Calculated properties

Task: estimate the r2SCAN+U result for BaMnMoO6 (space group P312).
Answer: magnetic moment 0.33 μB/atom

Q: What does r2SCAN meta-GGA give for Cu2Zn8Al (space group C2/m)?
A: The formation energy is 0.00 eV/atom.

Task: estimate the r2SCAN meta-GGA result for ReThB₄ (space group #65).
Answer: interband ε2 (3 eV) 14 and interband ε2 (5 eV) 13

Q: What does r2SCAN+U give for Co₄BaSb₂O₁₂ (space group #87)?
A: The hole mass (in the ab plane) is 10 m_e and the hole mass (along c) is 24 m_e.

Task: estimate the r2SCAN meta-GGA result for Pt₃NbY₂Si₄ (space group #115).
Answer: states at the Fermi level 0.33 per eV per atom

Q: What does r2SCAN meta-GGA give for tritin tetraoxide (space group #55)?
A: The mean Bader charge (Sn) is 1.75 e and the mean Bader charge (O) is -1.31 e.

Task: estimate the r2SCAN meta-GGA result for Al₃RhTi₂ (space group #194).
Answer: unscreened plasma energy of free electrons 2.51 eV, least unscreened plasma energy over polarisations 2.25 eV, lowest plasmon 18.03 eV, plasmonic quality −ε1/ε2 at 633 nm 0.13, sunlight absorbed by an opaque piece 43 % and daylight through a 10 nm film 25 %

Task: estimate the r2SCAN shifted to the HSE06 gap result for Rb2NpSi3O9 (space group P63/m).
Answer: refractive index at long wavelengths 1.61, electronic permittivity 2.59, refractive index at 589 nm 1.62, birefringence at long wavelengths 0.024, birefringence at 589 nm 0.026 and Abbe number 66

Q: What does r2SCAN meta-GGA give for In₃Cu₃Sr (space group #59)?
A: The resistivity times mean free path along worst axis is 27.5 ×10⁻¹⁶ Ω m².

Task: estimate the r2SCAN meta-GGA result for Ga₈Ir₂Mn (space group #12).
Answer: plasma frequency 2.48 eV, rms Fermi velocity 4.21 ×10⁵ m/s, resistivity times mean free path 36.2 ×10⁻¹⁶ Ω m², lowest plasma frequency 1.90 eV, highest plasma frequency 3.01 eV and resistivity times mean free path along best axis 24.5 ×10⁻¹⁶ Ω m²

Q: What does r2SCAN+rVV10 give for RhCuF₅ (space group #15)?
A: The electron effective mass is 36.00 m_e.

Task: estimate the r2SCAN meta-GGA result for Mg3P2 (space group P42/nmc).
Answer: hole mass (in the ab plane) 1.1 m_e and hole mass (along c) 1.5 m_e

Q: What does r2SCAN meta-GGA give for La2Y3Rh2 (space group C2/m)?
A: The calculated band gap is 0.00 eV.

Q: What does r2SCAN meta-GGA give for Hf₄AgS₈ (space group #216)?
A: The shear modulus is 26.2 GPa, the Young's modulus is 69.3 GPa, the Poisson ratio is 0.32, the density is 6.13 g/cm³, the hydrostatic bulk modulus is 65.2 GPa and the universal anisotropy index is 0.63.

Task: estimate the r2SCAN meta-GGA result for Pt₃Y₂La₂ (space group #199).
Answer: reflectance (450 nm) 28 %, reflectance (550 nm) 60 %, reflectance (633 nm) 65 % and reflectance (650 nm) 65 %

Q: What does r2SCAN meta-GGA give for SnGeP₂O₈ (space group #12)?
A: The field gradient Vzz (Sn) is -8.18 ×10²¹ V/m², the field gradient's asymmetry (Sn) is 0.41, the field gradient Vzz (Ge) is -4.10 ×10²¹ V/m², the field gradient's asymmetry (Ge) is 0.37, the quadrupole coupling size (Ge) is 19.4 MHz and the highest NQR line (Ge) is 3.21 MHz.

Q: What does r2SCAN meta-GGA give for IrFeZr₂ (space group #225)?
A: The volume is 17.2 Å³/atom.

Q: What does r2SCAN+U shifted to the HSE06 gap give for NiCu₂SiO₅ (space group #12)?
A: The refractive index at 589 nm (at 59° from a) is 1.93, the refractive index at 589 nm (along b) is 1.97 and the refractive index at 589 nm (at 30° from c) is 1.99.

Q: What does r2SCAN meta-GGA give for Y₂OS (space group #129)?
A: The bulk modulus is 86 GPa.

Q: What does r2SCAN meta-GGA give for CaHf2P3 (space group P-3m1)?
A: The colour CIELAB (L*) is 62, the colour CIELAB (a*) is -3, the colour CIELAB (b*) is -10 and the colour CIELAB (C*) is 10.

Task: estimate the r2SCAN meta-GGA result for PdHg4 (space group Im-3m).
Answer: mean Bader charge (Pd) -0.16 e and mean Bader charge (Hg) 0.04 e

Q: What does r2SCAN meta-GGA give for ZrSc₃N₃ (space group #217)?
A: The field gradient Vzz (Sc) is 1.60 ×10²¹ V/m², the field gradient's asymmetry (Sc) is 0.14, the quadrupole coupling size (Sc) is 8.50 MHz, the highest NQR line (Sc) is 1.82 MHz, the field gradient Vzz (Zr) is -4.53 ×10²¹ V/m² and the field gradient's asymmetry (Zr) is 0.00.

Q: What does r2SCAN meta-GGA give for Zn₄MoNb (space group #216)?
A: The field gradient Vzz (Nb) is 0.00 ×10²¹ V/m², the field gradient Vzz (Mo) is 0.00 ×10²¹ V/m², the field gradient Vzz (Zn) is 2.83 ×10²¹ V/m², the field gradient's asymmetry (Zn) is 0.00, the quadrupole coupling size (Zn) is 8.36 MHz and the highest NQR line (Zn) is 2.51 MHz.

Q: What does r2SCAN+rVV10 give for PdP₂S₆ (space group #5)?
A: The mean Bader basin volume (Pd) is 14.5 Å³, the mean Bader basin volume (P) is 10.7 Å³ and the mean Bader basin volume (S) is 25.3 Å³.